First-principles data

| Formula | Symmetry | Method | Calculated electronic band gap [eV] | lab value |
|---|---|---|---|---|
| ZnVSe2 | P-4m2 | DFT (LDA) | 0.00 | - |
| hexagonal Pd2Si | - | hybrid DFT (HSE06) | 0.00 | band gap 0 eV (a metal, no gap) |